[r²SCAN+rVV10] bare rutile SnO2(110), reaction SiMe3(NMe2) → SiMe3* + NMe2* (dissociative adsorption), 1.29 nm² cell (remark: sensitive to the slab's thickness): Bader charge of the reacting Sn atom at the transition state = 2.50 e, Bader charge of the reacting O atom at the transition state = -1.35 e, Bader charge of the reacting Si atom at the transition state = 2.92 e, Bader charge of the reacting N atom at the transition state = -1.28 e
[r²SCAN+rVV10] hydroxylated (101) surface of α-cristobalite SiO2, 4.9 OH nm⁻², all single silanols, reaction O-Sn(NMe2)3* + H → O-Sn(NMe2)2* + HNMe2 (ligand's removal by a hydrogen atom; following O-H* + Sn(NMe2)4 → O-Sn(NMe2)3* + HNMe2; the grafted Sn is bonded to one O of the surface), 1.63 nm² slab cell: Bader charge of the reacting Sn atom at the transition state = 2.15 e, Bader charge of the reacting N atom at the transition state = -1.12 e, Bader charge of the reacting H atom at the transition state = -0.08 e